rev-vdW-DF2 gives orthorhombic RbTlF$_{2}$ (Pmma) (superlattice with a 4 + 4 repeat) a heat of formation of -2.23 eV per atom.
r2SCAN predicts that hexagonal BaCuSb (P6$_{3}$/mmc) has a volume per atom of 29.3 Å^3/atom.
PET-MAD-S 1.6 (machine-learned potential) gives orthorhombic SrMg$_{2}$AsP (Cmme) (superlattice with a 2 + 2 repeat) a volume per atom of 23.5 Å^3/atom.
RS-DDH gives orthorhombic Ca$_{2}$PN$_{3}$ (Cmc2$_{1}$) a calculated band gap E$_{g}$ of 4.04 eV.
HLE17 predicts that a two-dimensional crystal of ZrSeHI (double layer, interlayer rotation 180°, Se at the I top site) (remark: doubtful) has an ionization energy of 4.46 eV.
HSE06 gives tetragonal Gd$_{4}$BiSbO$_{4}$ (P4/mmm) (superlattice with a 1 + 1 repeat) a volume per atom of 20.6 Å^3/atom.
r2SCAN gives orthorhombic BaLiCuO$_{2}$ (Imma) (superlattice with a 1 + 1 repeat) a hole conductivity effective mass (directional harmonic mean) of 0.963 m₀.
HSE06 predicts that orthorhombic Y$_{3}$PSbAs (Pmmn) (superlattice with a 2 + 2 repeat) has a calculated band gap E$_{g}$ of 0.00 eV.